P4/mmm SrNb4O6(001) on P63/mmc CaIn2P2(0001), fit 2 was studied in r²SCAN+rVV10 with HSE06 band edges (remark: this method failed a lab check: a barrier's change between two metals on one substrate), where its n-type SBH equals 1.39 eV and its p-type SBH equals -0.246 eV.
Within r²SCAN+rVV10 with HSE06 band edges, an Ag (110) contact on ZrMo2O8 (001) (remark: this method failed a lab check: a barrier's change between two metals on one substrate) is found to have an n-type SBH of 0.487 eV and a p-type SBH of 3.84 eV.
a ZrIr3 (110) contact on Sr3GeO (100) was studied in r²SCAN+rVV10 with HSE06 band edges (remark: this method failed a lab check: a barrier's change between two metals on one substrate), where its n-type SBH equals 0.469 eV and its p-type SBH equals 0.188 eV.
the In/BP (110) metal-semiconductor junction was studied in r²SCAN with HSE06 band edges (remark: this method failed a lab check: a barrier's change between two contacts on one III–V crystal; this method failed a lab check: a barrier's change between two nitrides or other such compounds on Si or Ge), where its n-type SBH equals 1.45 eV and its p-type SBH equals 0.498 eV.
Within r²SCAN+rVV10 with HSE06 band edges, a FeCo (110) contact on MgO (100) (remark: this method failed a lab check: a barrier's change between two metals on one substrate) is found to have an n-type SBH of 3.20 eV and a p-type SBH of 3.50 eV.
a Sm (0001) contact on Ba2PdF6 (100) was studied in r²SCAN+rVV10 with HSE06 band edges (remark: this method failed a lab check: a barrier's change between two metals on one substrate; 4f levels left out), where its n-type SBH equals 0.625 eV and its p-type SBH equals 3.40 eV.
P213 PtAl(110) on R-3 Ba2BiSbO6(11-20) was studied in r²SCAN+rVV10 with HSE06 band edges (remark: this method failed a lab check: a barrier's change between two metals on one substrate), where its n-type SBH equals 0.970 eV and its p-type SBH equals 1.73 eV.
Within r²SCAN+rVV10 with HSE06 band edges, an Ir3Si (001) contact on Bi2TeO6 (010) (remark: this method failed a lab check: a barrier's change between two metals on one substrate) is found to have an n-type SBH of 0.191 eV and a p-type SBH of 2.77 eV.
P-3m1 Ti2O(10-10) on P4/nmm PbBrF(001) was studied in r²SCAN+rVV10 with HSE06 band edges (remark: this method failed a lab check: a barrier's change between two metals on one substrate), where its n-type SBH equals 0.461 eV and its p-type SBH equals 2.80 eV.
Within r²SCAN+rVV10 with HSE06 band edges, Cmcm Nb2B3(010) on P21 Te2O5(001) (remark: this method failed a lab check: a barrier's change between two metals on one substrate) is found to have an n-type SBH of 1.45 eV and a p-type SBH of 1.89 eV.
the LaOCl (001)–Bi (0001) interface was studied in r²SCAN+rVV10 with HSE06 band edges, where its n-type SBH equals 2.09 eV.
Within r²SCAN+rVV10 with HSE06 band edges, a PtTe2 (0001) contact on MoSe2 (0001) (remark: this method failed a lab check: a barrier's change between two metals on one substrate) is found to have an n-type SBH of 0.532 eV and a p-type SBH of 0.870 eV.
Within r²SCAN+rVV10 with HSE06 band edges, the CaZrO3 (001)–Pd (111) interface is found to have an n-type SBH of 2.52 eV.
Fm-3m LaTe(100) on I-4 BPO4(100) was studied in r²SCAN+rVV10 with HSE06 band edges (remark: this method failed a lab check: a barrier's change between two metals on one substrate), where its n-type SBH equals 2.26 eV and its p-type SBH equals 7.37 eV.
Experiment gives Pt on SiO2 (amorphous) a Schottky barrier for electrons of 4.5 eV (film, metal-SiO2-Si(100) tunnel diodes, oxide 2-4 nm, mean value, C-V curves). a Pt (111) contact on SiO2 (001) [I-42d], lattice match 4 was studied in r²SCAN+rVV10 with HSE06 band edges (remark: this method failed a lab check: a barrier's change between two metals on one substrate), where its n-type SBH equals 4.17 eV and its p-type SBH equals 3.66 eV.
Within r²SCAN+rVV10 with HSE06 band edges, P4/mmm MnIr(101) on I41/amd TaBO4(110) (remark: this method failed a lab check: a barrier's change between two metals on one substrate) is found to have an n-type SBH of 1.33 eV and a p-type SBH of 3.96 eV.
Within r²SCAN+rVV10 with HSE06 band edges, a Ni (100) contact on Cu2ZnGeS4 (001) (remark: this method failed a lab check: a barrier's change between two metals on one substrate) is found to have an n-type SBH of 1.00 eV and a p-type SBH of 0.661 eV.
Within r²SCAN+rVV10 with HSE06 band edges, Pm-3m VIr3(110) on F-43m ErNiSb(110) (remark: this method failed a lab check: a barrier's change between two metals on one substrate; 4f levels left out) is found to have an n-type SBH of 0.217 eV and a p-type SBH of 0.181 eV.
VSe2/1L WSe2 was studied in r²SCAN+rVV10 with HSE06 band edges (remark: this method failed a lab check: a barrier's change between two contacts, against spectra), where its n-type SBH equals 1.49 eV and its p-type SBH equals 0.257 eV.
Within r²SCAN+rVV10 with HSE06 band edges, a RuB2 (100) contact on cubic C (111) (remark: this method failed a lab check: a barrier's change between two metals on one substrate) is found to have an n-type SBH of 4.54 eV and a p-type SBH of 0.770 eV.
a Ta6S (10-1) contact on Ba2OTe (001) was studied in r²SCAN+rVV10 with HSE06 band edges (remark: this method failed a lab check: a barrier's change between two metals on one substrate), where its n-type SBH equals 0.316 eV and its p-type SBH equals 2.10 eV.
When Cu on ZrO2 is measured, the Schottky barrier for electrons is 3.25 eV (ALD film on (100) Si, internal photoemission). the tetragonal zirconia-structured ZrO2 (001)–Cu (001) interface was studied in r²SCAN+rVV10 with HSE06 band edges, where its n-type SBH equals 1.12 eV.
an YMg (110) contact on GaP (110) was studied in r²SCAN+rVV10 with HSE06 band edges (remark: this method failed a lab check: a barrier's change between two metals on one substrate), where its n-type SBH equals 0.958 eV and its p-type SBH equals 1.25 eV.
Within r²SCAN+rVV10 with HSE06 band edges, I41/amd Sn(100) on F-43m AlSb(110) (remark: this method failed a lab check: a barrier's change between two metals on one substrate) is found to have an n-type SBH of 1.14 eV and a p-type SBH of 0.416 eV.
Within r²SCAN+rVV10 with HSE06 band edges, a MnIr (112) contact on HgCdTe2 (112) [zincblende (110)] (remark: this method failed a lab check: a barrier's change between two metals on one substrate) is found to have an n-type SBH of -0.411 eV and a p-type SBH of 0.844 eV.
the Ag/InAs (110) metal-semiconductor junction was studied in r²SCAN with HSE06 band edges (remark: this method failed a lab check: a barrier's change between two contacts on one III–V crystal; this method failed a lab check: a barrier's change between two nitrides or other such compounds on Si or Ge), where its n-type SBH equals -0.298 eV and its p-type SBH equals 0.547 eV.
Within r²SCAN+rVV10 with HSE06 band edges, a Pt (100) contact on YNiSb (100) (remark: this method failed a lab check: a barrier's change between two metals on one substrate) is found to have an n-type SBH of 0.237 eV and a p-type SBH of 0.164 eV.
Within r²SCAN+rVV10 with HSE06 band edges, a Zr3O (0001) contact on MgI2 (0001) (remark: this method failed a lab check: a barrier's change between two metals on one substrate) is found to have an n-type SBH of 0.574 eV and a p-type SBH of 3.56 eV.
the La2SiO5 (−101)–Pd (001) interface was studied in r²SCAN+rVV10 with HSE06 band edges, where its n-type SBH equals 3.33 eV.
Within r²SCAN+rVV10 with HSE06 band edges, a NiSi (001) contact on Na3P (0001) (remark: this method failed a lab check: a barrier's change between two metals on one substrate) is found to have an n-type SBH of -0.163 eV and a p-type SBH of 1.32 eV.
a TmTl (100) contact on MgS (100) was studied in r²SCAN+rVV10 with HSE06 band edges (remark: this method failed a lab check: a barrier's change between two metals on one substrate; 4f levels left out), where its n-type SBH equals 0.535 eV and its p-type SBH equals 3.30 eV.
Within r²SCAN+rVV10 with HSE06 band edges, Zr(0001) on CaF2(111) (fluorite structure) is found to have an n-type SBH of 2.63 eV.